Simulation summary

formula	space group	system	theory	work function φ [eV]
LaYNi2Ge4	Amm2	(110) surface, 5.9 Å film	MS-B86bl	3.71